monoclinic TiMo$_{3}$S$_{6}$Se$_{2}$ (Pm, #6) / rVV10 / DOS within ~0.4 eV of E$_{F}$: 0.363 states/eV per atom
Ba2NiO4 (I4/mmm), (001) surface, 19.3 Å film / HISS / theoretical band-gap energy: 0.00 eV
tetragonal Ba$_{3}$Sr$_{4}$ (I4/mmm, #139), substitutional tantalum impurity at the strontium site (Ta$_\text{Sr}$) (next to 6 Ba and 8 Sr), 1/20 substitution / r2SCAN / unit cell dimension a: 4.941 angstrom / c-axis lattice parameter: 33.13 angstrom / mean distance between the dopant and its 14 nearest neighbours: 4.233 angstrom / volumetric strain based on volume per atom: -3.368 %
monoclinic ordered Cd$_{0.8}$Hg$_{0.2}$S$_{0.6}$Te$_{0.4}$ (Cm, #8), (010)-oriented surface, 6.5 Å thick film / HISS / theoretical band-gap energy: 2.61 eV
triclinic RaIrPtSe$_{5}$O (P1, #1) / r2SCAN / mean Se–neighbor distance (2 nearest neighbors): 2.481 angstrom
trigonal zinc perrhenate (P$\bar{3}$m1, #164), nanosheet, 1L / HSE06+D3(BJ) / theoretical minimum direct energy gap: 5.584 eV
MgSc2Pd3 (P-3m1), (10-10) surface, 4.0 Å film / r2SCAN / mean nearest-neighbour distance: 2.635 angstrom / geometric slab thickness excluding atomic radii: 2.808 angstrom / smallest interatomic separation: 2.575 angstrom
monoclinic HfZrTiNi$_{4}$AsP$_{3}$ (Pm, #6) / PBEsol / alloy formation enthalpy from the Pm parent compounds HfZrTiNi$_{4}$As$_{4}$ and HfZrTiNi$_{4}$P$_{4}$: -13.63 meV/atom
monoclinic AgGeTaO$_{5}$ (C2/c, #15), substitutional magnesium impurity at the silver site (Mg$_\text{Ag}$), 1/4 substitution / vdW-DF3-opt2 (remark: doubtful: it includes the strain energy of another functional's geometry) / ΔE$_{sub}$: -2.99 eV
Rb2NaLaF6 (I4/m), (100) surface, 12.7 Å film / PBEsol / mean nearest-neighbour distance: 2.339 angstrom / geometric slab thickness excluding atomic radii: 12.72 angstrom / smallest interatomic separation: 2.173 angstrom
Sc4C3 (I-43d), Ge substituting for C, 1 in 12 / MN12-SX / theoretical widest band gap in the vicinity of the Fermi level: 0.966 eV / theoretical E$_{gap}$ (HOMO-LUMO): 0.966 eV
rhombohedral ordered Hg$_{0.4}$Zn$_{0.6}$Se$_{0.4}$Te$_{0.6}$ (R3m, #160), (11$\bar{2}$0)-oriented surface, 6.5 Å thick film / HSE06 / EA: 3.90 eV